DFT results

| Compound | Symmetry | System | Method | Remark | Result |
|---|---|---|---|---|---|
| PtSi7O16 | C2 | - | r2SCAN | - | density 2.98 g/cm³; energy above competing phases 151 meV/atom; cohesive energy 6.06 eV/atom |
| Na2VO3 | Pnma | - | r2SCAN | - | energy of a vacancy of O in a face 5.27 eV |
| In4Pt4Ba | P42/nmc | - | r2SCAN | - | energy of formation -0.69 eV per atom |
| Zr3N | R-3c | neutral N vacancy | r2SCAN | - | change of the net moment by a vacancy 0.00 μB |
| SnGa4Sb2Se | I-42m | - | r2SCAN | no self-trapped carrier was found | hole self-trapping energy 0.00 eV |
| Rb2ErCl5 | Pnma | - | r²SCAN+rVV10 | - | energy of formation -2.56 eV per atom |
| Nb3Se3S (12-30) surface | P63/m | - | r²SCAN+rVV10 | - | surface energy 1.02 J/m² |
| Y4Te2Se | R-3m | - | r2SCAN | the magnetic order is undecided | largest atomic moment 0.25 μB; magnetisation 0.08 T; size of the spin polarisation at Fermi level 46 %; lead of parallel spins over the best other order 1 meV per magnetic atom |
| Sr3B2S6 | R-3c | - | HSE06 | - | calculated least direct gap 3.69 eV; calculated band gap with spin-orbit coupling 3.65 eV |
| Mg3Pd4Sb | R-3m | (01-18) surface | r²SCAN+rVV10 | - | surface energy 1.24 J/m² |
| CuCd2GaSe4 | Pmn21 | - | r2SCAN | - | volume 25.2 Å³ per atom |
| TaSc5C4 | C2 | - | r2SCAN | - | density 5.00 g/cm³; energy above competing phases 11 meV/atom; cohesive energy 6.52 eV/atom; states at Fermi level 0.33 per eV per atom |
| La4ZrN4 | R-3m | - | HSE06 | - | calculated band gap 0.00 eV |
| CsGeTaS5 | P-1 | - | r²SCAN+rVV10 | - | shear modulus 14 GPa; Young's modulus 34 GPa |
| Li2BaGeO4 | I-42m | (100) surface | r²SCAN+rVV10 | - | surface energy 1.01 J/m² |
| MnP-type PdSi | Pnma | - | r2SCAN | - | mean energy of a set of vacancies 0.86 eV |